Relaxed structures from a DFT study of interstitial Pd in In4AsP3 (P-43m)

They can include metastable forms and reference structures, such as a clean host or a free molecule. Learned potentials proposed many of the starting structures, and made any amorphous part.

A periodic cell (As6In24P18Pd, charge +2), relaxed in r2SCAN+rVV10:
49
Lattice="-5.9341 -5.9341 5.9341 -5.9341 5.9341 5.9341 -5.9341 0 -11.8683" pbc="T T T"
P -8.902 -0.02 -8.884
In -7.47 1.501 -7.422
As -5.878 0.038 -5.95
P -8.864 -2.985 -5.944
As -11.891 0.004 -5.889
P -8.908 2.968 -5.938
In -10.555 -4.36 -4.47
In -7.514 -1.307 -4.483
In -10.364 1.532 -4.435
P -2.954 -0.004 -2.972
P -11.897 2.967 -3.011
P -5.92 2.958 -2.953
P -11.917 -2.941 -2.927
P -8.924 0.056 -2.932
In -13.348 1.486 -1.55
In -10.336 -1.519 -1.52
In -4.431 -1.456 -1.509
In -7.424 1.531 -1.482
In -10.423 4.407 -1.547
In -7.453 -4.433 -1.311
As -11.843 -0.009 -0.021
As -5.942 0.002 0.015
P -8.902 3.01 -0.041
P -8.916 -2.93 0.055
In -10.338 -4.411 1.548
In -13.328 -1.554 1.48
In -7.421 -1.495 1.545
In -1.555 -1.516 1.499
In -10.29 1.481 1.472
In -4.431 1.505 1.521
In -7.449 4.417 1.512
Pd -13.76 1.918 1.941
P -11.838 2.919 2.947
P -5.942 -3.009 2.979
P -14.763 -0.015 2.959
P -8.881 0.004 2.981
P -5.943 2.96 2.963
In -7.456 -4.438 4.446
In -10.33 -1.522 4.411
In -4.529 -1.455 4.399
In -7.434 1.512 4.436
In -4.42 4.41 4.401
P -8.904 -2.977 5.943
P -8.932 2.97 5.905
As -5.946 5.881 5.921
As -11.817 -0.037 5.962
In -10.34 1.523 7.446
In -7.476 -1.508 7.453
P -8.917 0.002 8.901

A periodic cell (As6In24P18Pd, charge +2, atomic moments summing to 1.3 μB), relaxed in r2SCAN+rVV10:
49
Lattice="-5.9341 -5.9341 5.9341 -5.9341 5.9341 5.9341 -5.9341 0 -11.8683" pbc="T T T"
In -7.485 1.51 -7.452
P -8.87 -2.987 -5.958
As -5.902 0.047 -5.973
As -11.884 0.005 -5.904
P -8.91 2.966 -5.945
In -10.556 -4.413 -4.428
In -7.457 -1.313 -4.428
In -10.366 1.531 -4.441
P -2.973 -0.018 -2.974
P -11.861 2.987 -2.995
P -5.926 2.965 -2.958
P -11.919 -2.937 -2.939
P -8.93 0.051 -2.939
In -13.343 1.49 -1.56
In -10.349 -1.516 -1.522
In -4.407 -1.473 -1.45
In -7.42 1.522 -1.5
In -10.389 4.395 -1.485
In -7.451 -4.412 -1.316
As -11.844 0 -0.016
As -5.955 -0.006 0.012
P -8.869 2.991 -0.018
P -8.929 -2.932 0.053
In -10.359 -4.423 1.544
In -13.338 -1.554 1.472
In -7.434 -1.498 1.546
In -1.536 -1.512 1.509
In -10.288 1.492 1.475
In -4.434 1.505 1.514
In -7.434 4.421 1.522
Pd -13.777 1.92 1.914
P -14.8 -0.015 2.928
P -11.845 2.944 2.923
P -5.942 -2.993 2.978
P -8.887 0.007 2.984
P -2.978 -0.018 2.97
P -5.932 2.964 2.97
In -7.472 -4.428 4.427
In -10.342 -1.515 4.413
In -4.5 -1.468 4.408
In -7.429 1.512 4.43
P -8.914 -2.978 5.937
P -8.906 2.947 5.935
As -5.96 5.895 5.9
As -11.831 -0.029 5.955
In -7.476 -1.504 7.433
In -10.353 1.514 7.458
P -8.907 0.001 8.898
In -10.348 -1.515 10.34

A periodic cell (As6In24P18Pd, charge +4), relaxed in r2SCAN+rVV10:
49
Lattice="-5.9341 -5.9341 5.9341 -5.9341 5.9341 5.9341 -5.9341 0 -11.8683" pbc="T T T"
P -8.9 0.004 -8.844
In -7.467 1.574 -7.403
P -8.901 -3.134 -5.934
As -11.843 0.013 -5.932
As -5.959 0.015 -5.941
P -8.904 3.208 -5.937
In -10.342 1.564 -4.458
In -13.38 -1.453 -4.401
In -7.415 -1.55 -4.415
In -10.502 -4.301 -4.261
P -11.799 3.067 -3.058
P -8.903 0.005 -3.021
P -11.932 -2.875 -2.882
P -5.906 -2.932 -2.943
P -14.892 0 -2.867
P -2.905 -0.027 -2.936
P -5.809 2.835 -2.849
In -13.233 1.646 -1.672
In -7.395 -4.362 -1.507
In -10.34 -1.464 -1.503
In -4.398 -1.496 -1.492
In -7.457 1.458 -1.489
In -10.359 4.487 -1.536
P -8.952 2.951 -0.062
P -8.926 -2.974 -0.012
As -17.723 0.002 -0.008
Pd -14.834 -0.043 -0.002
As -11.946 0.017 0
As -5.933 -0.04 0
In -10.306 -4.486 1.511
In -7.467 -1.497 1.496
In -1.531 -1.464 1.51
In -4.401 1.458 1.484
In -10.385 1.57 1.538
In -7.499 4.408 1.455
In -13.137 -1.641 1.693
P -6.051 2.835 2.838
P -5.962 -2.935 2.944
P -14.768 -0.006 2.862
P -8.958 -0.023 2.933
In -4.664 4.297 4.231
In -7.409 -4.37 4.407
In -4.455 -1.553 4.419
In -7.486 1.455 4.422
In -10.305 -1.522 4.477
As -11.867 -0.03 5.933
P -8.87 2.962 5.946
P -8.854 -2.98 5.985
In -10.412 1.574 7.436

A periodic cell (As6In24P18Pd), relaxed in r2SCAN+rVV10 with forces of up to 0.22 eV/Å left:
49
Lattice="-5.9341 -5.9341 5.9341 -5.9341 5.9341 5.9341 -5.9341 0 -11.8683" pbc="T T T"
In -7.443 -1.508 -10.353
In -7.455 1.514 -7.441
P -8.929 -2.947 -5.959
As -11.874 0.009 -5.925
As -5.928 0.015 -5.949
P -8.908 2.971 -5.937
In -10.438 -4.425 -4.418
In -7.447 -1.431 -4.422
In -10.369 1.522 -4.431
P -11.898 -2.945 -2.96
P -8.914 0.032 -2.956
P -2.961 0.017 -2.966
P -11.873 2.969 -2.966
P -5.936 2.968 -2.966
P -5.897 -2.936 -2.946
In -10.357 -1.506 -1.52
In -4.399 -1.474 -1.476
In -13.394 1.517 -1.514
In -7.436 1.518 -1.5
In -10.371 4.402 -1.482
In -7.446 -4.405 -1.441
P -8.919 -2.946 0.023
As -11.867 0.006 0
As -5.948 0.003 0.01
P -8.894 2.961 0.013
In -10.37 -4.425 1.513
In -13.384 -1.511 1.512
In -7.446 -1.504 1.523
In -10.351 1.509 1.531
In -4.439 1.515 1.503
In -7.448 4.428 1.518
Pd -13.63 1.774 1.767
P -5.936 -2.967 2.966
P -14.856 -0.023 2.986
P -8.896 0 2.986
P -2.968 0.014 2.955
P -5.942 2.966 2.973
In -7.441 -4.414 4.432
In -10.364 -1.51 4.424
In -4.447 -1.474 4.409
In -7.447 1.515 4.443
In -4.431 4.423 4.423
P -8.909 -2.963 5.936
As -11.872 -0.016 5.936
As -5.95 5.922 5.923
P -8.905 2.963 5.953
In -7.459 -1.493 7.437
In -10.377 1.498 7.441
P -8.914 0 8.902

A periodic cell (As6In24P18Pd, charge -2), relaxed in r2SCAN+rVV10 with forces of up to 0.11 eV/Å left:
49
Lattice="-5.9341 -5.9341 5.9341 -5.9341 5.9341 5.9341 -5.9341 0 -11.8683" pbc="T T T"
In -7.529 1.452 -7.505
P -8.919 -2.954 -6.158
As -5.856 0.038 -6.038
P -8.953 2.896 -5.995
As -11.65 -5.75 -5.743
In -7.42 -1.499 -4.687
In -13.283 4.494 -4.505
In -10.36 1.45 -4.437
In -9.837 -3.922 -3.923
P -12.083 -2.967 -3.014
P -8.898 0.015 -2.964
P -11.912 2.895 -3.022
P -5.896 2.912 -3.011
P -5.929 -2.941 -2.947
P -2.918 -0.009 -2.94
Pd -8.304 -2.326 -2.364
In -13.441 1.456 -1.619
In -7.492 1.552 -1.555
In -10.64 -1.502 -1.508
In -4.417 -1.514 -1.52
In -10.384 4.25 -1.525
P -8.928 -2.95 -0.006
As -5.981 -0.003 -0.033
As -11.978 0.049 0.055
P -8.905 2.931 0.064
In -10.284 -4.445 1.497
In -13.402 -1.668 1.463
In -7.497 -1.515 1.485
In -4.467 1.493 1.478
In -7.44 4.405 1.537
In -10.396 1.518 1.563
P -6.003 -3 2.915
P -3.01 -0.046 2.884
P -14.854 -0.258 2.951
P -8.914 -0.002 2.979
P -5.939 2.951 2.991
In -4.496 -1.527 4.305
In -10.366 -1.547 4.377
In -13.415 1.271 4.396
In -7.457 1.491 4.44
In -7.346 -4.524 4.491
In -4.512 4.474 4.489
P -8.947 -3.035 5.856
As -5.958 -0.057 5.907
P -8.87 2.994 5.939
As -11.826 -0.055 5.951
In -7.566 -1.537 7.353
In -10.359 1.542 7.422
P -8.982 -0.052 8.842

A periodic cell (As6In24P18Pd, charge -1, atomic moments summing to 0.5 μB), relaxed in r2SCAN+rVV10:
49
Lattice="-5.9341 -5.9341 5.9341 -5.9341 5.9341 5.9341 -5.9341 0 -11.8683" pbc="T T T"
In -7.525 1.467 -7.5
P -8.907 -2.93 -6.104
As -5.854 0.06 -6.04
P -8.952 2.91 -5.982
As -11.679 -5.768 -5.762
In -7.397 -1.458 -4.675
In -10.38 1.456 -4.448
In -9.988 -4.055 -4.063
P -5.952 -2.959 -2.972
P -12.036 -2.943 -2.986
P -8.926 -0.018 -2.985
P -11.905 2.915 -3.016
P -5.929 2.91 -3.002
P -2.93 -0.025 -2.946
Pd -8.316 -2.377 -2.379
In -13.43 1.475 -1.595
In -10.622 -1.47 -1.472
In -4.443 -1.521 -1.525
In -7.487 1.492 -1.547
In -10.383 4.301 -1.533
P -8.933 -2.977 -0.03
As -5.967 -0.008 -0.019
P -8.908 2.929 0.022
As -11.978 0.061 0.066
In -10.299 -4.444 1.512
In -13.406 -1.635 1.469
In -7.49 -1.53 1.463
In -10.381 1.515 1.546
In -4.458 1.505 1.488
In -7.449 4.391 1.521
P -5.997 -3.001 2.919
P -3.006 -0.04 2.897
P -14.826 -0.181 2.972
P -8.914 -0.017 2.959
P -5.94 2.958 2.99
In -4.499 -1.522 4.324
In -10.363 -1.56 4.372
In -7.463 1.488 4.42
In -7.363 -4.514 4.481
In -13.345 1.263 4.452
In -4.498 4.475 4.483
P -8.933 -3.029 5.869
As -5.965 -0.044 5.901
P -8.877 2.991 5.923
As -11.787 -0.076 5.982
In -7.539 -1.527 7.36
In -10.336 1.547 7.439
In -7.37 4.486 7.369
P -8.955 -0.043 8.862

A periodic cell (As6In24P18Pd, charge +1, atomic moments summing to 0.6 μB), relaxed in r2SCAN+rVV10:
49
Lattice="-5.9341 -5.9341 5.9341 -5.9341 5.9341 5.9341 -5.9341 0 -11.8683" pbc="T T T"
In -7.469 1.507 -7.436
P -8.893 -2.96 -5.971
As -5.893 0.041 -5.955
As -11.884 0.006 -5.905
P -8.906 2.969 -5.938
In -7.485 -1.344 -4.47
In -10.512 -4.404 -4.443
In -10.363 1.527 -4.434
P -2.962 -0.006 -2.969
P -11.885 2.968 -2.996
P -5.924 2.96 -2.96
P -11.911 -2.947 -2.946
P -8.919 0.047 -2.942
In -10.345 -1.517 -1.524
In -4.422 -1.476 -1.489
In -13.362 1.497 -1.536
In -7.428 1.526 -1.492
In -10.406 4.405 -1.519
In -7.459 -4.452 -1.345
P -8.914 -2.937 0.039
As -11.85 -0.005 -0.013
As -5.941 0.005 0.01
P -8.892 2.997 -0.021
In -10.343 -4.416 1.537
In -13.35 -1.538 1.496
In -7.429 -1.495 1.53
In -1.539 -1.512 1.508
In -10.307 1.497 1.488
In -4.432 1.509 1.516
In -7.44 4.423 1.516
Pd -13.751 1.921 1.919
P -5.947 -2.99 2.968
P -14.807 -0.025 2.968
P -8.884 0.004 2.978
P -2.976 -0.01 2.976
P -11.828 2.949 2.958
P -5.939 2.963 2.97
In -7.454 -4.431 4.435
In -10.342 -1.517 4.41
In -4.501 -1.475 4.406
In -7.438 1.512 4.438
In -4.422 4.417 4.413
P -8.906 -2.975 5.937
P -8.914 2.964 5.928
As -5.957 5.897 5.916
As -11.822 -0.029 5.96
In -7.471 -1.504 7.442
In -10.348 1.517 7.454
P -8.91 -0.002 8.903

A periodic cell (As6In24P18Pd, charge +3, atomic moments summing to 0.6 μB), relaxed in r2SCAN+rVV10:
49
Lattice="-5.9341 -5.9341 5.9341 -5.9341 5.9341 5.9341 -5.9341 0 -11.8683" pbc="T T T"
P -8.906 -0.025 -8.892
In -7.487 1.505 -7.437
As -5.89 0.045 -5.965
P -8.848 -3.008 -5.931
As -11.888 0.002 -5.889
P -8.912 2.97 -5.946
In -10.587 -4.378 -4.444
In -7.488 -1.283 -4.442
In -10.363 1.537 -4.443
P -2.967 -0.02 -2.979
P -11.873 2.984 -3.011
P -11.924 -2.935 -2.921
P -8.935 0.058 -2.928
In -13.334 1.482 -1.57
In -10.344 -1.518 -1.517
In -4.409 -1.452 -1.46
In -7.417 1.532 -1.493
In -10.414 4.393 -1.505
In -7.451 -4.406 -1.286
As -11.84 -0.002 -0.02
As -5.959 -0.006 0.015
P -8.879 3.004 -0.035
P -8.93 -2.927 0.062
In -13.324 -1.561 1.464
In -1.548 -1.515 1.501
In -10.271 1.481 1.464
In -4.431 1.504 1.519
In -7.439 4.417 1.514
In -10.352 -4.418 1.552
In -7.429 -1.5 1.553
Pd -13.771 1.921 1.931
P -14.766 -0.002 2.923
P -11.854 2.916 2.916
P -11.854 -2.971 2.979
P -5.94 -3.011 2.982
P -8.882 0.005 2.985
P -5.938 2.962 2.964
In -7.475 -4.435 4.434
In -10.329 -1.52 4.412
In -4.531 -1.449 4.391
In -7.426 1.511 4.429
P -8.91 -2.98 5.941
P -8.918 2.95 5.918
As -5.952 5.884 5.906
As -11.821 -0.036 5.955
In -7.477 -1.511 7.446
In -10.344 1.518 7.452
P -8.91 0.001 8.896
In -10.35 -1.519 10.328

A periodic cell (As6In24P18Pd, charge +2, atomic moments summing to 1.3 μB), relaxed in r2SCAN+rVV10:
49
Lattice="-5.9341 -5.9341 5.9341 -5.9341 5.9341 5.9341 -5.9341 0 -11.8683" pbc="T T T"
In -7.408 1.518 -7.438
As -5.931 -0.03 -5.968
P -8.872 2.991 -5.966
P -8.924 -2.94 -5.921
In -10.378 -4.399 -4.429
In -7.422 -1.51 -4.44
In -10.206 1.505 -4.449
P -11.875 -2.963 -2.972
P -8.888 -0.029 -2.96
P -2.959 0.008 -3
P -11.924 2.956 -2.951
P -5.938 2.955 -2.993
In -4.447 -1.467 -1.586
In -7.462 -4.418 -1.525
In -10.379 -1.51 -1.512
In -13.432 1.491 -1.466
In -7.423 1.503 -1.525
In -10.285 4.463 -1.525
P -8.919 -2.97 -0.024
As -11.877 0 -0.023
As -5.94 -0.026 -0.012
P -8.903 2.94 -0.03
In -10.37 -4.431 1.478
In -13.355 -1.501 1.496
In -7.468 -1.513 1.474
In -1.538 -1.283 1.48
In -10.386 1.513 1.472
In -4.467 1.526 1.46
In -7.464 4.437 1.459
P -14.827 0.018 2.915
P -8.949 -0.021 2.926
P -5.946 2.995 2.914
P -5.981 -2.939 2.968
P -3.012 0.074 2.983
P -11.87 2.951 2.952
In -7.463 1.512 4.255
In -7.482 -4.4 4.409
In -10.396 -1.511 4.415
In -4.38 -1.54 4.358
In -4.456 4.405 4.427
As -5.917 -5.879 5.882
P -8.936 -2.964 5.915
As -5.984 -0.068 5.937
As -11.895 0.005 5.903
P -8.95 2.943 5.962
Pd -6.977 1.997 6.978
In -7.511 -1.554 7.479
In -10.446 1.485 7.468
P -8.947 -0.003 8.912

A periodic cell (As6In24P18Pd, charge +1, atomic moments summing to 0.7 μB), relaxed in r2SCAN+rVV10:
49
Lattice="-5.9341 -5.9341 5.9341 -5.9341 5.9341 5.9341 -5.9341 0 -11.8683" pbc="T T T"
P -8.874 -0.039 -8.863
In -10.357 -1.509 -7.402
In -7.437 1.507 -7.425
P -8.896 -2.973 -5.929
As -11.868 -0.016 -5.906
As -5.909 0.029 -5.915
P -8.909 2.959 -5.94
As -11.855 5.927 -5.911
In -10.376 -4.394 -4.423
In -7.449 -1.496 -4.449
In -10.363 1.514 -4.42
In -13.338 4.417 -4.396
P -11.897 -2.964 -2.967
P -8.909 -0.001 -2.967
P -2.922 0.007 -2.983
P -11.865 2.948 -2.941
In -16.293 -1.503 -1.498
In -10.412 -1.492 -1.521
In -13.387 1.496 -1.504
In -7.471 1.537 -1.519
In -10.389 4.422 -1.489
In -4.286 -1.453 -1.444
Pd -6.956 -2.022 -1.051
P -8.941 -2.974 -0.027
As -11.874 0.022 0.023
As -5.922 0.081 0.017
P -8.903 2.985 0.006
In -13.382 -1.516 1.481
In -10.318 1.504 1.504
In -7.418 4.392 1.515
In -10.372 -4.416 1.575
In -7.41 -1.485 1.636
In -4.352 1.525 1.615
P -14.887 -0.043 2.926
P -11.884 2.957 2.946
P -5.914 -2.98 3.012
P -11.889 -2.946 2.976
P -8.917 0.002 3.01
P -5.939 2.949 2.998
In -10.371 -1.534 4.447
In -13.426 1.304 4.445
In -7.423 -4.444 4.461
In -7.423 1.485 4.46
P -8.908 -2.993 5.937
As -11.836 -0.033 5.977
P -8.859 2.958 5.971
In -7.468 -1.508 7.447
In -10.359 1.528 7.454
P -8.915 0 8.904

A periodic cell (As6In24P18Pd, charge +1, atomic moments summing to 0.7 μB), relaxed in r2SCAN+rVV10 with forces of up to 0.27 eV/Å left:
49
Lattice="-5.9341 -5.9341 5.9341 -5.9341 5.9341 5.9341 -5.9341 0 -11.8683" pbc="T T T"
In -7.411 -1.459 -10.356
In -7.484 1.557 -7.456
In -10.379 -1.468 -7.4
As -5.982 0.035 -5.96
P -8.924 -2.937 -5.929
P -8.934 3 -5.933
In -10.389 -4.398 -4.438
In -7.464 -1.47 -4.446
In -10.401 1.544 -4.441
P -5.977 -2.955 -3.001
P -11.905 -2.945 -2.993
P -8.958 0.003 -2.994
P -2.991 0.033 -3.002
P -11.877 3.003 -2.962
P -14.837 0.019 -2.949
In -4.485 -1.474 -1.601
In -7.575 1.602 -1.604
In -7.491 -4.381 -1.531
In -10.424 -1.486 -1.526
In -13.4 1.566 -1.513
In -10.388 4.473 -1.509
As -5.98 0.098 -0.061
P -8.966 -2.953 -0.024
As -11.911 0.029 -0.026
P -8.942 3.004 0.008
Pd -4.746 -1.789 1.257
In -7.561 -1.444 1.438
In -10.417 -4.415 1.489
In -13.41 -1.466 1.493
In -10.406 1.52 1.478
In -4.46 1.565 1.498
In -7.457 4.46 1.485
P -11.894 -2.936 2.949
P -5.951 3.026 2.95
P -5.961 -2.942 2.998
P -14.868 0.031 2.955
P -8.947 0.041 2.957
P -3.002 0.026 2.952
In -7.546 -4.388 4.443
In -10.401 -1.475 4.412
In -7.447 1.551 4.363
As -5.963 -5.871 5.893
P -8.947 -2.902 5.935
As -11.924 0.026 5.889
As -5.986 0.056 5.922
P -8.892 2.998 5.941
In -7.459 -1.468 7.433
In -10.393 1.413 7.439
In -10.381 -1.474 10.368

A periodic cell (As6In24P18Pd), relaxed in r2SCAN+rVV10 with forces of up to 0.18 eV/Å left:
49
Lattice="-5.9341 -5.9341 5.9341 -5.9341 5.9341 5.9341 -5.9341 0 -11.8683" pbc="T T T"
In -7.493 1.551 -7.455
P -8.954 -2.942 -5.964
As -5.965 0.064 -5.955
P -8.939 3.028 -5.957
In -7.479 -1.474 -4.513
In -10.439 1.599 -4.473
In -10.403 -4.385 -4.437
P -11.924 -2.937 -2.991
P -3.007 0.046 -2.966
P -8.991 0.082 -3.02
P -11.921 3.025 -2.969
Pd -7.571 -1.58 -1.784
In -7.484 -4.419 -1.53
In -10.445 -1.47 -1.536
In -4.459 -1.474 -1.516
In -13.419 1.542 -1.53
In -7.5 1.55 -1.535
In -10.401 4.47 -1.511
P -8.954 -2.926 0.013
As -11.919 0.042 -0.015
As -5.965 0.058 0.014
P -8.93 3.018 -0.013
In -10.411 -4.385 1.525
In -13.413 -1.463 1.499
In -7.478 -1.467 1.525
In -1.553 -1.451 1.505
In -10.361 1.518 1.459
In -4.458 1.58 1.517
In -7.484 4.478 1.507
P -14.888 0.034 2.949
P -11.853 2.97 2.925
P -11.914 -2.916 2.965
P -5.969 -2.932 2.964
P -8.943 0.038 2.971
P -3.017 0.045 2.963
P -5.985 3.018 2.97
In -7.483 -4.381 4.42
In -10.414 -1.458 4.428
In -4.472 -1.464 4.416
In -7.493 1.554 4.42
As -5.978 -5.89 5.927
P -8.941 -2.918 5.921
As -11.909 0.049 5.94
As -5.982 0.042 5.917
P -8.936 3.014 5.938
In -7.484 -1.461 7.425
In -10.397 1.558 7.435
P -8.943 0.039 8.883
In -10.405 -1.451 10.347

A periodic cell (As6In24P18Pd), relaxed in r2SCAN+rVV10 with forces of up to 0.18 eV/Å left:
49
Lattice="-5.9341 -5.9341 5.9341 -5.9341 5.9341 5.9341 -5.9341 0 -11.8683" pbc="T T T"
In -7.452 1.493 -7.436
P -8.947 -2.919 -5.963
As -11.862 0.001 -5.93
As -5.921 0.002 -5.948
P -8.917 2.956 -5.947
In -7.445 -1.499 -4.457
In -10.486 -4.438 -4.433
In -10.36 1.507 -4.423
P -11.913 -2.953 -2.965
P -8.879 0.01 -2.981
P -2.982 -0.011 -2.989
P -11.892 2.951 -2.98
In -10.301 -1.559 -1.571
In -7.452 -4.457 -1.51
In -4.431 -1.529 -1.525
In -13.385 1.481 -1.521
In -7.428 1.514 -1.513
In -10.39 4.368 -1.49
P -8.889 -2.979 -0.003
As -11.774 -0.039 -0.037
As -5.923 -0.004 -0.019
P -8.891 2.952 0.006
Pd -13.768 1.263 1.249
In -10.368 -4.422 1.501
In -13.38 -1.522 1.468
In -7.435 -1.503 1.484
In -1.533 -1.522 1.498
In -10.332 1.482 1.519
In -4.431 1.511 1.492
In -7.44 4.432 1.491
P -5.956 -2.988 2.946
P -2.97 0.007 2.948
P -11.88 2.946 2.946
P -11.874 -2.959 2.95
P -14.873 -0.035 3.001
P -8.877 -0.019 2.979
P -5.943 2.962 2.954
In -7.467 -4.442 4.407
In -10.36 -1.518 4.415
In -4.469 -1.489 4.372
In -7.432 1.502 4.431
In -4.437 4.413 4.414
P -8.903 -2.972 5.921
As -11.858 -0.013 5.921
P -8.913 2.948 5.926
As -5.976 5.903 5.903
In -7.461 -1.493 7.421
In -10.37 1.492 7.433
P -8.918 -0.01 8.895

A periodic cell (As6In24P18Pd, charge +2, atomic moments summing to 1.3 μB), relaxed in r2SCAN+rVV10:
49
Lattice="-5.9341 -5.9341 5.9341 -5.9341 5.9341 5.9341 -5.9341 0 -11.8683" pbc="T T T"
In -7.491 1.503 -7.43
P -8.974 2.954 -5.951
P -8.947 -2.961 -5.921
As -5.991 0.002 -5.932
In -10.402 -4.426 -4.431
In -7.496 -1.494 -4.432
In -4.471 1.5 -4.444
In -13.429 -1.495 -4.264
In -10.393 1.581 -4.346
P -8.979 -0.016 -2.97
P -3.036 0.001 -2.975
P -6.048 2.913 -3.02
P -11.897 -2.985 -2.944
P -6.018 -2.943 -2.934
P -11.955 2.98 -2.948
In -7.533 -4.422 -1.518
In -10.414 -1.5 -1.488
In -4.496 -1.476 -1.513
In -13.418 1.515 -1.465
In -7.542 1.497 -1.504
In -10.426 4.432 -1.499
P -8.964 -2.966 -0.004
As -11.92 -0.016 0.025
As -5.982 0.04 -0.016
As -0.052 0.012 0.01
P -8.974 2.955 0.005
In -13.473 -1.503 1.492
In -7.461 -1.529 1.453
In -1.55 -1.483 1.509
In -10.485 1.567 1.516
In -7.542 4.433 1.494
In -4.516 1.504 1.55
P -5.966 -2.976 2.938
P -8.937 -0.035 2.937
P -5.978 3.02 2.947
P -14.905 -0.008 2.968
P -3.001 0.027 2.951
In -7.463 -4.463 4.382
In -10.656 -1.522 4.4
In -4.418 -1.541 4.377
In -7.505 1.684 4.439
In -4.488 4.446 4.457
Pd -8.005 -1.006 4.905
P -8.931 -2.983 5.887
As -5.92 -0.012 5.905
As -11.973 0.03 5.958
P -8.983 3.019 5.955
In -10.39 1.492 7.426
P -8.965 0.026 8.948

A periodic cell (As6In24P18Pd, charge +1, atomic moments summing to 0.6 μB), relaxed in r2SCAN+rVV10:
49
Lattice="-5.9341 -5.9341 5.9341 -5.9341 5.9341 5.9341 -5.9341 0 -11.8683" pbc="T T T"
In -7.226 1.569 -7.421
Pd -9.818 0.982 -7.067
P -8.916 2.983 -5.976
P -8.878 -3.013 -5.946
As -5.876 -0.042 -5.936
In -10.329 -4.487 -4.47
In -7.445 -1.514 -4.462
In -10.356 1.482 -4.351
P -11.797 -2.956 -3.042
P -8.875 -0.026 -2.97
P -2.953 -0.03 -2.978
P -11.883 2.944 -2.97
P -5.907 2.912 -2.979
In -4.437 -1.533 -1.551
In -10.328 -1.524 -1.512
In -13.383 1.466 -1.53
In -7.429 1.488 -1.514
In -10.337 4.386 -1.533
P -8.885 -2.997 -0.023
As -11.886 -0.052 -0.039
As -5.926 -0.029 -0.037
P -8.903 2.93 -0.026
In -4.431 1.507 1.432
In -10.315 -4.457 1.499
In -13.329 -1.543 1.542
In -7.45 -1.507 1.469
In -10.389 1.484 1.462
In -7.452 4.409 1.47
P -5.957 -3.006 2.901
P -14.831 -0.039 2.946
P -8.926 -0.016 2.912
P -2.971 -0.022 2.881
P -11.878 2.949 2.922
P -5.941 2.947 2.918
In -7.45 -4.441 4.4
In -4.468 -1.664 4.423
In -10.363 -1.511 4.39
In -13.369 1.491 4.388
In -7.485 1.5 4.357
In -4.462 4.434 4.382
P -8.886 -2.956 5.891
As -11.881 -0.027 5.891
As -6.008 -0.031 5.893
P -8.913 2.952 5.897
As -5.947 5.927 5.908
In -10.37 1.481 7.378
In -7.413 4.374 7.388
In -7.488 -1.539 7.479
P -8.929 0 8.876

A periodic cell (As6In24P18Pd, charge +1, atomic moments summing to 0.7 μB), relaxed in r2SCAN+rVV10 with forces of up to 0.11 eV/Å left:
49
Lattice="-5.9341 -5.9341 5.9341 -5.9341 5.9341 5.9341 -5.9341 0 -11.8683" pbc="T T T"
P -8.902 0.03 -8.827
In -10.388 -1.478 -7.38
In -7.395 1.624 -7.398
As -11.86 -5.871 -5.936
P -8.911 -2.932 -5.903
As -11.875 0.048 -5.893
As -5.964 0.03 -5.92
P -8.921 3.012 -5.908
In -10.36 -4.39 -4.404
In -7.465 -1.466 -4.406
In -13.391 -1.446 -4.401
In -10.346 1.531 -4.401
In -13.236 4.485 -4.364
P -11.862 -2.905 -2.972
P -5.974 -2.944 -2.955
P -2.985 0.062 -2.964
P -14.843 0.035 -2.93
P -8.892 0.04 -2.928
P -11.85 2.965 -2.919
In -4.457 -1.459 -1.58
In -7.475 -4.387 -1.475
In -16.299 -1.467 -1.486
In -10.372 -1.455 -1.483
In -13.397 1.544 -1.468
In -7.492 1.644 -1.52
In -10.377 4.478 -1.483
P -8.936 -2.932 0.019
As -11.88 0.043 0.021
As -6.042 0.053 0.004
P -8.939 3.026 0.04
Pd -4.054 -1.092 1.141
In -10.394 -4.386 1.515
In -13.389 -1.451 1.523
In -7.506 -1.482 1.548
In -10.378 1.542 1.533
In -7.469 4.482 1.521
In -4.398 1.645 1.554
P -11.872 -2.903 2.974
P -5.956 -2.928 2.994
P -14.851 0.038 2.993
P -8.923 0.062 3.01
P -5.96 3.033 2.987
In -7.41 1.54 4.438
In -7.477 -4.382 4.453
In -10.389 -1.444 4.451
P -8.908 -2.894 5.943
As -11.9 0.041 5.955
P -8.934 2.969 5.955
In -10.39 1.507 7.483

A periodic cell (As6In24P18Pd), relaxed in r2SCAN+rVV10 with forces of up to 0.18 eV/Å left:
49
Lattice="-5.9341 -5.9341 5.9341 -5.9341 5.9341 5.9341 -5.9341 0 -11.8683" pbc="T T T"
As -5.946 -0.009 -11.84
Pd -7.555 -1.647 -7.673
In -7.47 1.489 -7.408
In -10.381 4.397 -7.395
P -8.955 -3.014 -5.883
As -5.949 -0.024 -5.873
P -8.916 2.946 -5.894
In -7.471 -1.561 -4.39
In -13.396 -1.539 -4.397
In -10.347 1.438 -4.423
In -10.396 -4.475 -4.348
P -11.849 2.906 -2.97
P -11.895 -2.986 -2.921
P -8.915 -0.041 -2.923
P -2.999 -0.032 -2.922
P -5.968 2.945 -2.922
In -7.471 -4.454 -1.473
In -10.395 -1.522 -1.463
In -4.465 -1.543 -1.475
In -13.396 1.434 -1.502
In -7.472 1.479 -1.471
In -10.388 4.377 -1.462
P -8.928 -2.99 0.026
As -11.896 -0.023 0.048
As -5.963 -0.032 0.028
P -8.92 2.933 0.05
In -7.467 -1.538 1.529
In -10.376 1.47 1.546
In -4.487 1.521 1.515
In -7.471 4.41 1.545
In -10.371 -4.429 1.565
In -13.404 -1.527 1.553
P -5.973 -3.004 2.989
P -14.862 -0.039 3.025
P -8.923 -0.042 3
P -3.021 0.016 2.969
P -11.888 2.923 3
P -5.971 2.957 3.013
In -4.478 -1.538 4.437
In -7.469 -4.458 4.459
In -10.394 -1.53 4.464
In -7.468 1.47 4.451
P -8.92 -2.986 5.957
As -11.901 -0.027 5.967
As -5.965 -0.034 5.959
P -8.942 2.917 5.952
In -7.471 4.394 7.4
In -10.397 1.474 7.475
P -8.941 -0.042 8.919
